Calculated properties

| compound | symmetry | theory | average distance d_avg from Br to the 4 nearest atoms [Å] |
|---|---|---|---|
| Ca₂Li₂BrCl₅ | P1, #1 | r2SCAN meta-GGA | 2.810 |
| Li2CaMgBrCl5 | P1 | r2SCAN meta-GGA | 2.745 |
| BiTlNa₂I₄Br₂ | P1, #1 | r2SCAN meta-GGA | 3.124 |
| PbSrBrCl₃ | Pmm2, #25 | r2SCAN meta-GGA | 3.107 |